Calculated properties

| Formula | Symmetry | Case | Method | ΔH_f [eV/atom] |
|---|---|---|---|---|
| O1-NiO2 | P-3m1 | no spin | r2SCAN+U | -0.7 |
| F₄₈Mo₈WY₇ | #148 | - | r2SCAN+U | -3.5 |
| NiAl15W8O48 | P312 | - | HSE06 | -2.5 |
| CaO₅Ti₂ | #59 | - | r2SCANh | -3.4 |
| Sc4C2As | R-3m | - | r2SCAN | -0.8 |
| Co4Ir5 | Immm | - | r2SCAN | 0.1 |
| BePb₁₁Sn₄Te₁₆ | #1 | - | HSEsol | -0.4 |
| NdBiO2Br2 | P4mm | - | r2SCAN+D4 | -2.2 |
| Al₅RhSc | #123 | - | r2SCAN | -0.7 |
| Ba5Pt3 | C2/m | - | r2SCAN | -0.7 |
| GaMnZn₂ | #123 | - | r2SCAN | -0.1 |
| trirutile F₆Fe₂Li | #102 | - | r2SCAN+U | -2.7 |